Computed values

When ScNb4C4 [C2/m] is calculated with r2SCAN meta-GGA, the ΔHf is -0.72 eV per atom. When ZnV2O4 [I41/a] is calculated with r²SCAN+U, the maximum local magnetic moment is 1.50 μ_B, the Js is 0.00 T and the energy of the lowest non-ferromagnetic order relative to the ferromagnetic state is -27 meV per magnetic atom. Measurements on ZnV2O4 (spinel) find an ordered moment of 0.6 μB (for V, approximate, below Néel temperature). We ran r²SCAN+rVV10 on Sr2Bi2Te5 [P-3m1] and found that its lattice thermal conductivity along the most conductive direction at 300 K (BTE, r2SCAN) is 2.14 W/m-K. We ran DFT (PBEsol) on Ba2NbO4 [I4/mmm] and found that its minimum plasma frequency over all directions is 2.48 eV, its plasma frequency maximized over polarization directions is 3.47 eV, its intraband plasma frequency for a-axis polarisation is 3.47 eV, its ωp,b is 3.47 eV, its Drude plasma frequency for E ∥ c is 2.48 eV and its vF (rms) is 4.09 10⁵ m/s. When Sc2Ni6C [P4/mmm] is calculated with r2SCAN meta-GGA, the photon-energy span of the hyperbolic band is 0.00 eV, the chroma √(a*² + b*²) is 8, the L* value is 79, the color coordinate a* is 1, the CIELAB yellow-blue coordinate b* is 8 and the lowest principal plasma energy is 2.15 eV. We ran r2SCAN meta-GGA on chalcopyrite magnesium silicon arsenide [I-42d] and found that its volume is 23.4 Å^3/atom. When the (100) surface plane of LaCuAl6 [P4/mmm] is calculated with r2SCAN meta-GGA, the surface energy γ is 1.06 J m⁻². We ran DFT (PBEsol) on Nb6Mo5Pt [Immm] and found that its bulk modulus K is 236 GPa. When CrAsO4 [Pnma] is calculated with r2SCAN meta-GGA, the D_calc is 4.72 g/cm3, the decomposition energy ΔEd (compound minus competing phases) is 19 meV/atom and the energy of cohesion is 4.73 eV per atom. We ran r²SCAN+rVV10 on AuIrTe4 [P2/m] and found that its ΔHf is -0.24 eV per atom. When MgFeGaO4 [P4122] (double counting: following, bands: pbesol, kelvin: 600, wavelength: 633) is calculated with PBEsol+DMFT at 600 K with no U on the anions, the paramagnetic-phase gap from DMFT optics is 2.1 eV, the DMFT-calculated reflectivity R at λ = 633 nm is 11 %, the DMFT-calculated linear absorption coefficient for 633 nm light is 0.0 per μm, the photon energy at which an insulator's DMFT absorption coefficient reaches 5 μm⁻¹ is 3.6 eV and the solar absorptance αs of the 200 nm insulating film (DMFT) is 5 %. We ran DFT (PBEsol) on Sc5PS4 [Immm] and found that its electrical resistivity of a square nanowire 8 nm wide at 300 K is 28.7 μΩ-cm.